InGaZnO<sub>4</sub> in a low-density amorphous state at 5.53 g/cm³, In atom (with a share of the trapped electrons; neighbours O at 2.11, 2.14, 2.32 and 2.47 Å; nearest metal Ga at 2.64 Å; 1.71 Å from the defect) at an O vacancy (charge 0; the missing O was bonded to 1 In and 2 Ga; nearest metals Ga at 1.6 Å, In at 1.7 Å, Ga at 2.5 Å, Zn at 3.0 Å and Ga at 3.5 Å) by LAK ΔSCF on r2SCAN geometries (remark: not checked against measurements; a learned potential made the glass) -> E<sub>B</sub>(In 3d) − ⟨E<sub>B</sub>(In 3d, defect-free film)⟩ -0.17 eV
amorphous form of In<sub>2</sub>O<sub>3</sub>, O atom (bonded to 3 In; 2.81 Å from the defect) at interstitial H (charge -1; as a hydroxyl; nearest metals In at 2.6 Å, In at 2.7 Å, In at 3.0 Å, In at 3.1 Å and In at 3.2 Å) by r2SCAN (remark: not checked against measurements; a learned potential made the glass; it may ionize in a larger cell; metals trap two of the electrons, and in HSE06 such forms are almost never as stable as charge +1; includes a lasting rearrangement of the glass; without the cell's charged background, about 0.2 eV higher per unit of positive charge; with the core hole its sign may differ) -> O 1s binding energy shift without final-state effects, relative to the O average in the defect-free film -0.24 eV, defect-induced initial-state shift in the O 1s binding energy of the same atom 0.12 eV
unpassivated, adsorbate-free Ge(001) surface, 2×1, reaction NH3(g) → NH2* + H* (dissociative adsorption) at the two atoms of one dimer (bare Ge and bare Ge), 2.56 nm² cell by r2SCAN+rVV10 -> d(N–Ge) at the TS (bond formed) 1.96 Å, d(H–Ge) at the TS (bond formed) 1.73 Å, transition-state interatomic distance of the N–H bond broken in the reaction 1.56 Å, lower-bound estimate of the transition structure's imaginary frequency 1193 1/cm
unimolecular decomposition of CHBr(g) to CBr(g) and H(g) by CCSD(T)//ωB97X-D3(BJ) (remark: not checked against measurements; a ground state's spin is unsure; spin-contaminated) -> bond dissociation energy D_0 3.37 eV
SiH<sub>4</sub> adsorbate on Si(111) with a complete Si–CH<sub>3</sub> termination layer, coverage 0.87 per nm², intact by RPA+rSE@PBEsol//r2SCAN+rVV10 (remark: not checked against measurements) -> adsorbate binding energy E<sub>b</sub> (more negative = stronger binding) -0.13 eV
bare Si(001)-2×1 slab with Ge substituted for all Si in the three topmost layers, reaction Ge2H6(g) → GeH3* + GeH3* (dissociative adsorption; the two halves go to facing atoms of two dimer rows) at whichever two nearby dimer atoms give the lowest path (bare Ge and bare Ge), 2.36 nm² cell by rev-vdW-DF2//r2SCAN+rVV10 (remark: not checked against measurements) -> ΔE<sub>ads</sub> before reaction (negative if bound) -0.51 eV, E(product) − E(separated reactants) -1.13 eV, energy of reaction from isolated reactants to product, at the best site identified -1.58 eV
RuO<sub>4</sub> adsorbed on dehydrated a-SiO<sub>2</sub> with strained, exposed Si sites and a free OH density of 1.4 nm⁻², coverage 0.69 per nm², intact by r2SCAN+rVV10 (remark: this method missed its lab check; one small patch, and a learned potential made the glass; the surface is metastable, as it has a lower form) -> adsorbate binding energy E<sub>b</sub> (more negative = stronger binding) -0.91 eV
TiN in Fm-3m, No. 225, freestanding 0.42 nm thick membrane with (100) surface orientation, made, 2 atomic layers, 300 K, current along [011] by RPBE on rescaled r2SCAN geometries (remark: not checked against measurements) -> ballistic conductance per unit width G/W 7.54 G₀/nm, G<sub>ballistic</sub>/A 1.37 ×10¹⁵ S/m², area-normalized ballistic conductance relative to bulk 1.11, electrical conductivity normalized to the bulk value for the same constant relaxation time 0.945